DFT results

* cubic Be2Al [Fd-3m]: r2SCAN atomic volume 10.4 Å3/atom
* hexagonal CePdBi(10-12) surface [P6_3/mmc]: r2SCAN+rVV10 surface energy σ 0.92 J m⁻²